Within PBEsol, the band of the symmetric Si-C stretch of CH3 bonded to Si (mixed with the symmetric Si-O stretch of O bonded to two Si; one mode per cell) at the reacting site before the step O-SiMe3* + InMe3 → O-InMe2* + SiMe4 (earlier: SiMe3(NMe2) binds at O-H and loses NMe2 as HNMe2) on Q³ α-cristobalite SiO<sub>2</sub>(101) surface (4.9 SiOH nm⁻²) (1.6 nm² cell) is found to have a mean internuclear distance r of the bonds taking part in the stretch of 1.864 Å.

Within r²SCAN+rVV10, the band of the Ge-H stretch of GeH bonded to three Si (one mode per cell) at the reacting site after the step NH3(g) → NH2* + H* (at neighbouring atoms of two dimers in one row (bare Ge and bare Ge)) on bare Si(001)-2×1 (2.4 nm² cell) (remark: the product may have lower forms) is found to have a mean internuclear distance r of the bonds taking part in the stretch of 1.532 Å and an axial component of the bond's Cartesian interatomic force constant of 15.7 eV/Å².

Within rev-vdW-DF2, the band of the antisymmetric N-C stretch of CH3 bonded to N (3 modes per cell) at the reacting site after the step N-H* + Hf(NMe2)4 → N-Hf(NMe2)3* + HNMe2 on β-Si<sub>3</sub>N<sub>4</sub>(10-10) with NH<sub>2</sub> and NH coverages of 4.5 and 4.5 nm⁻² (1.3 nm² cell) (remark: the product may have lower forms) is found to have a mean internuclear distance r of the bonds taking part in the stretch of 1.450 Å.

The band of the antisymmetric Mo-O stretch of O bonded to Ir and Mo (one mode per cell) at the reacting site after the step MoO2Cl2 → MoO2Cl* + Cl* on clean (111) surface of iridium (1.0 nm² cell) was studied in r²SCAN+rVV10 (remark: the product may have lower forms), where its mean internuclear distance r of the bonds taking part in the stretch equals 1.770 Å and its axial component of the bond's Cartesian interatomic force constant equals 30.4 eV/Å².

Within rev-vdW-DF2, the band of the Ru-W stretch of W bonded to four F and three Ru (mixed with the Ru-F stretch of F bonded to Ru and W; one mode per cell) at the reacting site after the step WF5* → WF4* + F* (earlier: WF6 dissociates at its bond to F) on clean (0001) surface of ruthenium (1.0 nm² cell) (remark: the product may have lower forms) is found to have a mean internuclear distance r of the bonds taking part in the stretch of 2.314 Å.

Within r²SCAN+rVV10, the band of the antisymmetric C-H stretch of CH3 bonded to N (the highest in wavenumber of 3 such; 2 modes per cell) at the reacting site after the step SiMe2(NMe2)2 → SiMe2(NMe2)* + NMe2* on bare monoclinic HfO2(-111) (1.3 nm² cell) (remark: the product may have lower forms) is found to have a mean internuclear distance r of the bonds taking part in the stretch of 1.089 Å and an axial component of the bond's Cartesian interatomic force constant of 30.6 eV/Å².

The band of the symmetric Hf-O stretch of OH bonded to Hf (mixed with the bend of OH bonded to Hf; antisymmetric Al-O stretch of OH bonded to two Al; one mode per cell) at the reacting site after the step O-H* + O-Hf(OH)3* → (O)2Hf(OH)2* + H2O (earlier: HfCl4 binds at O-H and loses Cl as HCl, then H2O replaces the grafted group's Cl with OH, releasing HCl (three times)) on hydroxylated α-Al<sub>2</sub>O<sub>3</sub>(0001) slab bearing 15.3 bridging OH per square nanometer of surface (1.4 nm² cell) was studied in rev-vdW-DF2 (remark: the product may have lower forms), where its mean internuclear distance r of the bonds taking part in the stretch equals 2.009 Å.